First-principles data

B6Ge (space group R-3m, rhombohedral) | DFT (r2SCAN) | volume per atom 9.5 Å3/atom
GaAl2As3 (space group I-4m2, tetragonal) | TASK | theoretical VBM–CBM gap 2.37 eV
InGa2Al2P5 (space group R3m, rhombohedral) | DFT (r2SCAN) | ΔE_f -0.56 eV atom⁻¹
2H beta-gallium selenide, [1-100] axis strained uniaxially by -0.75% | PET-OMat-S+D3(BJ) (machine-learned potential) | ΔE vs. the undeformed cell 0.344 meV/atom | uniaxial tensile stress (negative in compression) -0.610 GPa
Hf4PtRh (space group P4/mmm) | DFT (PBEsol) | resistivity ρ at 300 K 24.7 μΩ·cm
GaAl3N2As2 (space group P3m1, trigonal) | PET-OMat-S (machine-learned potential) | volume per atom 16.7 Å3/atom
PtCu3Al4 (space group P4/mmm, tetragonal) | r2SCAN+rVV10 | ΔE_f -0.39 eV atom⁻¹
LaAu2Zn2B (space group P4/mmm, tetragonal), in the unit cell of LaRh2Zn2B | HSE12s | average DOS within approximately ±0.2 eV of the Fermi level 0.453 states/eV per atom
Mg4GeSe5 (space group I4/m) | DFT (LDA) | volume per atom 20.1 Å3/atom
Zn2SiO4 (zinc silicate) (space group I-42m, tetragonal) | SevenNet-0+D3(BJ) (machine-learned potential) | ΔE_f -2.07 eV atom⁻¹; vs experiment: Zn2SiO4 (R-3): formation enthalpy = -2.4233 eV/atom (298 K)
AuIrS2 (space group R-3m, rhombohedral), [0001] axis strained uniaxially by +1% | RS-DDH | theoretical VBM–CBM gap 1.62 eV
thortveitite-type scandium pyrogermanate | AM05 (remark: doubtful: it includes the strain energy of another functional's geometry) | ΔE_f -2.56 eV atom⁻¹
KAgZn3O4 (space group Cm, monoclinic), biaxially strained by +2.4% in the (010) plane | MACE-MPA-0 (machine-learned potential) | lowest optical-branch frequency at the BZ center (negative for an imaginary mode) 40.34 cm-1
perovskite potassium magnesium fluoride (space group Pm-3m, cubic), [001]–[110] shear strain: +3.38% | OFR2 | theoretical VBM–CBM gap 7.45 eV
MgNiO2 (space group P4/mmm) | DFT (PBEsol) (remark: doubtful) | ΔE_f -1.72 eV atom⁻¹
Pb2Zn3S2Se3 (space group R3m, rhombohedral) | SOGGA | electron effective mass 0.68 m_e